| formula | symmetry | system | theory | remark | result |
|---|---|---|---|---|---|
| Ge2LaMgRh | I-4m2 | (1 0 0) slab, 10.4 Å slab | DFT (PBEsol) | - | near-Fermi-level density of states (DOS, window half-width ≈ 0.2 eV) 0.614 states/eV per atom |
| Hf4CuZn | P4/mmm | (110) surface, 8.9 Å film | TM | - | near-Fermi-level density of states (DOS, window half-width ≈ 0.2 eV) 1.060 states/eV per atom |
| RhCoNiAl3 | P3m1 | (11-20) surface, 4.1 Å film | HSE06 hybrid DFT | - | near-Fermi-level density of states (DOS, window half-width ≈ 0.2 eV) 0.355 states/eV per atom; spin polarization around the Fermi energy 17.83 %; max. atomic spin moment ms 1.689 Bohr magnetons |
| HfNiSc | - | slab cut parallel to the (001) plane, thickness ≈ 8 Å, indices referred to the ordered cell, Ti substituted for the outermost Sc | HSE06 hybrid DFT | - | near-Fermi-level density of states (DOS, window half-width ≈ 0.2 eV) 0.558 states/eV per atom; spin polarization around the Fermi energy 10.64 %; max. atomic spin moment ms 0.971 Bohr magnetons |
| LuPtP | P-6m2 | (11-20) surface, 10.1 Å film | DFT (PBEsol) | - | near-Fermi-level density of states (DOS, window half-width ≈ 0.2 eV) 0.328 states/eV per atom |
| CGe4Sn | Cm | - | DFT-LDA | - | near-Fermi-level density of states (DOS, window half-width ≈ 0.2 eV) 0.100 states/eV per atom |
| Co5Fe4 | I4/mmm | - | r2SCAN+rVV10 | - | near-Fermi-level density of states (DOS, window half-width ≈ 0.2 eV) 0.596 states/eV per atom; spin polarization around the Fermi energy -57.23 %; max. atomic spin moment ms 2.949 Bohr magnetons |
| AsCeORu | P4/nmm | (1 0 1) slab, 3.6 Å slab | PBEsol+SOC | - | near-Fermi-level density of states (DOS, window half-width ≈ 0.2 eV) 1.794 states/eV per atom; max. atomic spin moment ms 0.034 Bohr magnetons |
| Pd6SnTe2 | P-62m | - | HSE06 hybrid DFT | - | near-Fermi-level density of states (DOS, window half-width ≈ 0.2 eV) 0.336 states/eV per atom |
| B2C2HfSr | P-3m1 | - | r2SCAN meta-GGA | - | near-Fermi-level density of states (DOS, window half-width ≈ 0.2 eV) 0.162 states/eV per atom |
| PdPtSb2 | P-3m1 | - | HSE06 hybrid DFT | - | near-Fermi-level density of states (DOS, window half-width ≈ 0.2 eV) 0.388 states/eV per atom; average vF 8.626 10⁵ m/s |
| In2Pd | Fm-3m | (1 1 1) slab, 18.3 Å slab | HSE06 hybrid DFT | doubtful | near-Fermi-level density of states (DOS, window half-width ≈ 0.2 eV) 0.357 states/eV per atom |
| SrPtPdO6 | P312 | (11-20) surface, 10.4 Å film | r2SCAN meta-GGA | - | near-Fermi-level density of states (DOS, window half-width ≈ 0.2 eV) 0.855 states/eV per atom |
| CaLaCo4Ge4 | P4/mmm | (101) surface, 3.7 Å film | r2SCAN meta-GGA | doubtful | near-Fermi-level density of states (DOS, window half-width ≈ 0.2 eV) 0.493 states/eV per atom |
| CuIn4Pd5 | P4/mmm | (1 1 0) slab, 9.1 Å slab | r2SCAN meta-GGA | doubtful | near-Fermi-level density of states (DOS, window half-width ≈ 0.2 eV) 0.441 states/eV per atom |
| CuIn4Pd2 | R-3m | (10-11) slab, 10.9 Å slab | vdW-DF3-opt2 | - | near-Fermi-level density of states (DOS, window half-width ≈ 0.2 eV) 0.401 states/eV per atom |
| CuHfPd2 | Pmmn | (1 0 0) slab, 4.5 Å slab | DFT (PBEsol) | - | near-Fermi-level density of states (DOS, window half-width ≈ 0.2 eV) 0.462 states/eV per atom |
| PtSrZn | Pnma | (0 1 0) slab, 4.4 Å slab | AM05 | - | near-Fermi-level density of states (DOS, window half-width ≈ 0.2 eV) 0.241 states/eV per atom |
| PdTa | P4/mmm | - | OFR2 | - | near-Fermi-level density of states (DOS, window half-width ≈ 0.2 eV) 0.761 states/eV per atom; average vF 5.299 10⁵ m/s |
| Rh3Ni | Pmmm | (110) surface, 4.3 Å film | HSE06 hybrid DFT | - | near-Fermi-level density of states (DOS, window half-width ≈ 0.2 eV) 0.463 states/eV per atom; spin polarization around the Fermi energy -40.84 %; max. atomic spin moment ms 1.385 Bohr magnetons |
| Ag4Sn | I4/m | (1 0 1) slab, 10.6 Å slab | vdW-DF3-opt2 | - | near-Fermi-level density of states (DOS, window half-width ≈ 0.2 eV) 0.304 states/eV per atom |
| CoCr2 | I4/mmm | (1 0 1) slab, 9.4 Å slab | r2SCAN meta-GGA | - | near-Fermi-level density of states (DOS, window half-width ≈ 0.2 eV) 1.117 states/eV per atom |
| AgCo3Ir2 | P3m1 | (11-20) slab, 8.0 Å slab | HSE06 hybrid DFT | - | near-Fermi-level density of states (DOS, window half-width ≈ 0.2 eV) 0.239 states/eV per atom; spin polarization around the Fermi energy -9.10 %; max. atomic spin moment ms 2.348 Bohr magnetons |
| AsHf4Ir | P4/mcc | (1 0 1) slab, 6.3 Å slab | r2SCAN+rVV10 | - | near-Fermi-level density of states (DOS, window half-width ≈ 0.2 eV) 0.839 states/eV per atom |
| CSi7 | C2/m | - | DFT (PBEsol) | - | near-Fermi-level density of states (DOS, window half-width ≈ 0.2 eV) 0.399 states/eV per atom |
| CuGe2La2Ni | P-6m2 | (11-20) slab, 6.2 Å slab | r2SCAN meta-GGA | - | near-Fermi-level density of states (DOS, window half-width ≈ 0.2 eV) 0.798 states/eV per atom |
| BaCoO3 | Cmcm | (1 0 0) slab, 11.4 Å slab | DFT (PBEsol) | - | near-Fermi-level density of states (DOS, window half-width ≈ 0.2 eV) 0.607 states/eV per atom; spin polarization around the Fermi energy -55.40 %; max. atomic spin moment ms 1.419 Bohr magnetons |
| ordered Hf0.8Zr0.2Co | P4/mmm | (1 1 0) slab, 6.6 Å slab | r2SCAN meta-GGA | doubtful | near-Fermi-level density of states (DOS, window half-width ≈ 0.2 eV) 0.676 states/eV per atom |
| Pt3Ag2 | R-3m | - | DFT (PBEsol) | - | near-Fermi-level density of states (DOS, window half-width ≈ 0.2 eV) 0.841 states/eV per atom; GH 66.58 GPa; Young's modulus E in the Hill approximation 181.0 GPa; single-crystal elastic constant C11 359.0 GPa; single-crystal elastic constant C12 163.0 GPa; single-crystal elastic constant C13 145.2 GPa |
| Ni7Zr2 | C2/m | (0 0 1) slab, 17.9 Å slab | r2SCAN meta-GGA | - | near-Fermi-level density of states (DOS, window half-width ≈ 0.2 eV) 0.948 states/eV per atom |
| AgAl5 | P-3m1 | - | r2SCAN meta-GGA | - | near-Fermi-level density of states (DOS, window half-width ≈ 0.2 eV) 0.360 states/eV per atom |
| AuGa2Pd2 | P4/mbm | - | HSE03+SOC | - | near-Fermi-level density of states (DOS, window half-width ≈ 0.2 eV) 0.251 states/eV per atom |